Calculated properties

The S-vacancy pair (S_O–V_O) in m-HfO₂ (at O sites with 3 Hf neighbors (average 2.08 Å) and 3 Hf neighbors (average 2.08 Å), spin moment 0 μB in the 0 charge state and 1 μB in the -1 charge state, with the 0 charge state in a metastable structure) was studied in DD-r2SCAN (remark: one charge is never the lowest (negative U); from an extrapolated curve; such values missed their lab check), where its Franck–Condon relaxation energy in charge state -1 after a vertical transition from charge state 0 equals 0.85 eV and its Huang–Rhys factor on the q = -1 potential energy surface, starting from the q = 0 structure equals 27.

Within HSE, Fe on Ga's site next to a vacancy of Ga in wurtzite GaN [P63mc] (net spin 6 μB at charge -2 and 5 μB at charge -3, in a metastable form at charge -3) (remark: the spin is unsure; such values missed their lab check) is found to have a Franck–Condon relaxation energy in charge state -2 after a vertical transition from charge state -3 of 0.55 eV, a Huang–Rhys factor on the q = -2 potential energy surface, starting from the q = -3 structure of 13, an effective vibrational quantum ħΩ at charge -2 along the generalized coordinate Q between charge states -2 and -3 of 36 meV, a Franck–Condon relaxation energy in charge state -3 after a vertical transition from charge state -2 of 0.65 eV, a Huang–Rhys factor on the q = -3 potential energy surface, starting from the q = -2 structure of 14 and an effective vibrational quantum ħΩ at charge -3 along the generalized coordinate Q between charge states -2 and -3 of 40 meV.

Within HISS, Pt substituting for Ti (Pt_Ti) in rutile TiO₂ [P4₂/mnm, tetragonal] (total magnetic moment 0 μB for q = 0 and 1 μB for q = -1) (remark: depends on the cell's size; from an extrapolated curve; such values missed their lab check) is found to have a Franck–Condon relaxation energy in charge state -1 after a vertical transition from charge state 0 of 0.74 eV and a Huang–Rhys factor on the q = -1 potential energy surface, starting from the q = 0 structure of 11.

Within r²SCAN, the S-vacancy pair (S_C–V_C) in 4H-SiC (hexagonal–hexagonal C site pair, spin magnetic moment per defect of 1 μB at charge +1 and 0 μB at charge 0) (remark: such values missed their lab check) is found to have a Franck–Condon relaxation energy in charge state +1 after a vertical transition from charge state 0 of 0.48 eV, a Huang–Rhys factor on the q = +1 potential energy surface, starting from the q = 0 structure of 11, an effective vibrational quantum ħΩ at charge +1 along the generalized coordinate Q between charge states +1 and 0 of 37 meV, a Franck–Condon relaxation energy in charge state 0 after a vertical transition from charge state +1 of 0.54 eV, a Huang–Rhys factor on the q = 0 potential energy surface, starting from the q = +1 structure of 11 and an effective vibrational quantum ħΩ at charge 0 along the generalized coordinate Q between charge states +1 and 0 of 42 meV.

Within HSE, the N-vacancy pair (N_O–V_O) in beta-Ga₂O₃ (at O sites with 3 Ga neighbors (average 1.91 Å) and 4 Ga neighbors (average 2.01 Å), spin moment 0 μB in the +1 charge state and 1 μB in the 0 charge state, with the +1 charge state in a metastable structure) (remark: one charge is never the lowest (negative U); such values missed their lab check) is found to have a Franck–Condon relaxation energy in charge state +1 after a vertical transition from charge state 0 of 1.85 eV.

Within HSE, interstitial N (Nᵢ) in ordered Hf₀.₅Zr₀.₅O₂ [Pc, monoclinic] (total magnetic moment 0 μB for q = -1 and 1 μB for q = -2) (remark: one charge is never the lowest (negative U); from an extrapolated curve; such values missed their lab check) is found to have a Franck–Condon relaxation energy in charge state -2 after a vertical transition from charge state -1 of 3.18 eV and a Huang–Rhys factor on the q = -2 potential energy surface, starting from the q = -1 structure of 69.

The Zr-Li pair (Zr_Si–Liᵢ) in low quartz (SiO₂) (total magnetic moment 1 μB for q = 0 and 0 μB for q = -1) was studied in HISS (remark: a lower electronic state was found; such values missed their lab check), where its Franck–Condon relaxation energy in charge state 0 after a vertical transition from charge state -1 equals 3.96 eV and its Franck–Condon relaxation energy in charge state -1 after a vertical transition from charge state 0 equals 2.61 eV.

Within HISS, Tc substituting for In (Tc_In) in bixbyite In₂O₃ (In site, CN = 6 (O), d_avg = 2.19 Å, M = 1 μB (q = +3), 2 μB (q = +2)) (remark: such values missed their lab check) is found to have a Franck–Condon relaxation energy in charge state +3 after a vertical transition from charge state +2 of 1.09 eV, a Huang–Rhys factor on the q = +3 potential energy surface, starting from the q = +2 structure of 26, an effective vibrational quantum ħΩ at charge +3 along the generalized coordinate Q between charge states +3 and +2 of 38 meV, a Franck–Condon relaxation energy in charge state +2 after a vertical transition from charge state +3 of 1.17 eV, a Huang–Rhys factor on the q = +2 potential energy surface, starting from the q = +3 structure of 30 and an effective vibrational quantum ħΩ at charge +2 along the generalized coordinate Q between charge states +3 and +2 of 35 meV.

Tc substituting for Al (Tc_Al) in alpha-Al₂O₃ [R3̄c, rhombohedral] (total magnetic moment 1 μB for q = -1 and 0 μB for q = -2) was studied in HISS (remark: a lower electronic state was found; such values missed their lab check), where its Franck–Condon relaxation energy in charge state -1 after a vertical transition from charge state -2 equals 1.32 eV, its Huang–Rhys factor on the q = -1 potential energy surface, starting from the q = -2 structure equals 19, its effective vibrational quantum ħΩ at charge -1 along the generalized coordinate Q between charge states -1 and -2 equals 60 meV, its Franck–Condon relaxation energy in charge state -2 after a vertical transition from charge state -1 equals 1.24 eV, its Huang–Rhys factor on the q = -2 potential energy surface, starting from the q = -1 structure equals 18 and its effective vibrational quantum ħΩ at charge -2 along the generalized coordinate Q between charge states -1 and -2 equals 58 meV.

Within r²SCAN, the C-Ti pair (C_Si–Ti_Si) in β-Si₃N₄ [P6₃/m, hexagonal] (total magnetization (μB): 0 for q = 0, 1 for q = -1, metastable minimum for q = -1) (remark: such values missed their lab check) is found to have a Franck–Condon relaxation energy in charge state 0 after a vertical transition from charge state -1 of 0.71 eV, a Huang–Rhys factor on the q = 0 potential energy surface, starting from the q = -1 structure of 10, an effective vibrational quantum ħΩ at charge 0 along the generalized coordinate Q between charge states 0 and -1 of 58 meV, a Franck–Condon relaxation energy in charge state -1 after a vertical transition from charge state 0 of 0.69 eV, a Huang–Rhys factor on the q = -1 potential energy surface, starting from the q = 0 structure of 10 and an effective vibrational quantum ħΩ at charge -1 along the generalized coordinate Q between charge states 0 and -1 of 55 meV.

Within r²SCAN, F substituting for O (F_O) in quartz-type GeO₂ (total magnetization (μB): 1 for q = 0, 0 for q = -1, metastable minimum for q = 0) (remark: one charge is never the lowest (negative U); it has rearranged away from the named sites; from an extrapolated curve; such values missed their lab check) is found to have a Franck–Condon relaxation energy in charge state -1 after a vertical transition from charge state 0 of 2.02 eV.